Pd6Zn2Bi (C2/m) by r2SCAN -> mean net atomic charge of Pd from Bader analysis -0.25 e, mean net atomic charge of Zn from Bader analysis 0.50 e, mean net atomic charge of Bi from Bader analysis 0.54 e
Sr2IrAuN (P4/mmm) by r2SCAN -> heat of formation -0.8 eV atom⁻¹
BaCaPdAu (R3m) by r2SCAN -> ε′(633 nm) -5.1, Im(ε) at 633 nm 12
ScZr4Ti (C2/c) by r2SCAN -> Ti quadrupolar coupling magnitude 26.2 MHz, frequency of the uppermost Ti NQR line 5.58 MHz